{"formula": "acetic acid adsorbed on hydroxylated bixbyite Y2O3(111), with 3.1 bridging OH per nm²", "case": "not dissociated, surface concentration 0.52E14 cm-2", "xc": "rev-vdW-DF2//r²SCAN+rVV10", "remark": "not checked against measurements; at best metastable, as a reacted form is lower in r2SCAN+rVV10", "adsorption energy, defined as E(adsorbate/surface) − E(surface) − E(free adsorbate) [eV]": -1.22}
{"formula": "chd adsorbed on Al-terminated γ-TiAl(110)", "case": "chd: 1,3-cyclohexadiene", "xc": "RPBE//rev-vdW-DF2", "remark": "the same calculation in rev-vdW-DF2 missed its lab check", "energy of adsorption (negative = exothermic) [eV]": 0.19, "formation energy w.r.t. CH4(g) + H2(g) [eV]": 7.45}
{"formula": "BF3 adsorbed on a free monolayer of h-BN", "case": "coverage 0.74 per nm², intact", "xc": "ωB97M-V//r²SCAN+rVV10", "remark": "not checked against measurements", "adsorption energy, defined as E(adsorbate/surface) − E(surface) − E(free adsorbate) [eV]": -0.27}
{"formula": "Hf(OEt)4 adsorbed on TiN(111), with a full layer of NH in the places of the next N", "case": "not dissociated, surface concentration 0.68E14 cm-2", "xc": "vdW-DF2", "remark": "not checked against measurements; an idealized termination; counts from the monomer, though the vapour can be largely dimers", "adsorption energy, defined as E(adsorbate/surface) − E(surface) − E(free adsorbate) [eV]": -0.51}
{"formula": "Al(Me-amd)(CH3)2 on the Al/Ni-terminated NiAl(110) surface", "case": "Me-amd: N,N'-dimethylacetamidinate", "xc": "rev-vdW-DF2", "remark": "this method missed its lab check", "energy of adsorption (negative = exothermic) [eV]": -1.38, "reaction energy to form it from solid aluminum and gaseous CH4, NH3 and H2 [eV]": 3.21}
{"formula": "CF2O adsorbed on Ir(211)", "xc": "RPBE//rev-vdW-DF2", "remark": "the same calculation in rev-vdW-DF2 missed its lab check", "energy of adsorption (negative = exothermic) [eV]": -0.43, "formation energy relative to H2O(g), CH4(g), HF(g) and H2(g) [eV]": 2.57}
{"formula": "SiO adsorbed on Mo(110)", "xc": "RPBE//rev-vdW-DF2", "remark": "the same calculation in rev-vdW-DF2 missed its lab check", "energy of adsorption (negative = exothermic) [eV]": -2.70, "reaction energy to form it from the gases H2O, SiH4 and H2 [eV]": -1.35}
{"formula": "SiMe3(NMe2) adsorbed on β-Si3N4(0001) with 6.0 F and 6.0 NH per nm²", "case": "not dissociated, surface concentration 0.67E14 cm-2", "xc": "rev-vdW-DF2//r²SCAN+rVV10", "remark": "not checked against measurements", "adsorption energy, defined as E(adsorbate/surface) − E(surface) − E(free adsorbate) [eV]": -0.44}
{"formula": "HNEt2 adsorbed on bare monoclinic ZrO2(-111)", "case": "not dissociated, surface concentration 0.75E14 cm-2", "xc": "rev-vdW-DF2//r²SCAN+rVV10", "adsorption energy, defined as E(adsorbate/surface) − E(surface) − E(free adsorbate) [eV]": -1.38}
{"formula": "O3 adsorbed on the α-quartz SiO2 (0001) surface (9.7 geminal silanols nm⁻²)", "case": "not dissociated, surface concentration 0.70E14 cm-2", "xc": "rev-vdW-DF2//r²SCAN+rVV10", "remark": "the same calculation in r2SCAN+rVV10 missed its lab check", "adsorption energy, defined as E(adsorbate/surface) − E(surface) − E(free adsorbate) [eV]": -0.17}
{"formula": "C2H4 adsorbed on silicon (100)-(2×1) terminated with one Cl per dimer atom", "case": "not dissociated, surface concentration 0.85E14 cm-2", "xc": "rev-vdW-DF2//r²SCAN+rVV10", "remark": "not checked against measurements; at best metastable, as a reacted form is lower in r2SCAN+rVV10", "adsorption energy, defined as E(adsorbate/surface) − E(surface) − E(free adsorbate) [eV]": -0.14}
{"formula": "AlCl2I on the mixed aluminum/scandium-terminated Al3Sc (111) surface", "xc": "r²SCAN+rVV10//rev-vdW-DF2", "remark": "the same calculation in rev-vdW-DF2 missed its lab check; some starts fell apart, so it may be short-lived", "energy of adsorption (negative = exothermic) [eV]": -2.24, "reaction energy to form it from solid aluminum and gaseous HCl, HI and H2 [eV]": -5.26}
{"formula": "MgCp2 adsorbed on fluorinated β-Ga2O3(010), with 2.9 terminal F and 8.7 bridging F per nm²", "case": "coverage 0.73 per nm², intact", "xc": "r²SCAN+rVV10", "remark": "not checked against measurements; partly dissociated, with a bond stretched by over 18%; the surface is metastable, as it has a lower form; a bond of the surface opens", "adsorption energy, defined as E(adsorbate/surface) − E(surface) − E(free adsorbate) [eV]": -3.46}
{"formula": "SnEt4 adsorbed on bare Cu(111)", "case": "not dissociated, surface concentration 0.67E14 cm-2", "xc": "vdW-DF2", "remark": "the same calculation in r2SCAN+rVV10 missed its lab check", "adsorption energy, defined as E(adsorbate/surface) − E(surface) − E(free adsorbate) [eV]": -0.65}
{"formula": "RuCp2 adsorbed on bare rutile TiO2(110)", "case": "coverage 0.87 per nm², intact", "xc": "rev-vdW-DF2//r²SCAN+rVV10", "remark": "not checked against measurements; depends on the slab's thickness", "adsorption energy, defined as E(adsorbate/surface) − E(surface) − E(free adsorbate) [eV]": -0.70}
{"formula": "SiHF3 on the mixed silicon/titanium-terminated Ti5Si3 (0001) surface", "xc": "optB88-vdW//rev-vdW-DF2", "remark": "the same calculation in rev-vdW-DF2 missed its lab check; the program warned about an electronic state", "energy of adsorption (negative = exothermic) [eV]": -1.85, "reaction energy to form it from the gases HF, SiH4 and H2 [eV]": -5.92}